DFT results

According to r2SCAN-L, orthorhombic Al1 V1 in Pmma has a density of states within about 0.2 eV of the Fermi level of 0.882 states/eV per atom, a mean Fermi velocity of 2.371 10⁵ m/s and an energy relative to the Cmmm structure of 27.24 meV/atom.
At the rVV10 level, 1T-niobium(IV) selenide (+5.4% [11-20]/[0001] shear strain) shows a density of states within about 0.2 eV of the Fermi level of 0.648 states/eV per atom, a mean Fermi velocity of 4.273 10⁵ m/s, an energy relative to the unstrained cell of 3.022 meV/atom and a shear stress of 0.777 GPa.
At the HSE06 level, TaPd2 in Immm shows a density of states within about 0.2 eV of the Fermi level of 0.455 states/eV per atom and a mean Fermi velocity of 6.081 10⁵ m/s.
According to r2SCAN+D3(BJ)+SOC, monoclinic Ba2 F1 N2 in C2/c has a density of states within about 0.2 eV of the Fermi level of 0.363 states/eV per atom.
At the PBEsol level, tetragonal Al1 Ni3 Ti2 in P4/mmm shows a density of states within about 0.2 eV of the Fermi level of 1.068 states/eV per atom, an elastic constant C11 of 167.8 GPa, an elastic constant C12 of 173.6 GPa, an elastic constant C13 of 163.8 GPa, an elastic constant C33 of 215.8 GPa and an elastic constant C44 of 74.39 GPa.
At the r2SCAN level, tetragonal Fe1 Ta5 in P4/mmm (-1.2% biaxial strain parallel to (100)) shows a density of states within about 0.2 eV of the Fermi level of 0.866 states/eV per atom, a spin polarisation near the Fermi level of 5.31 %, a largest spin moment on one atom of 1.696 μB, an energy relative to the unstrained cell of 4.260 meV/atom and a mean in-plane stress, positive in tension of -3.135 GPa.
According to AM05+U, tetragonal Gd1 Ge2 Pt1 Zn1 in I-4m2 has a density of states within about 0.2 eV of the Fermi level of 0.200 states/eV per atom, a spin polarisation near the Fermi level of -7.72 % and a largest spin moment on one atom of 6.923 μB.
At the LDA (VWN) level, rhombohedral Ca1 Cu2 Ni1 in R3m shows a density of states within about 0.2 eV of the Fermi level of 0.453 states/eV per atom and a mean Fermi velocity of 5.564 10⁵ m/s.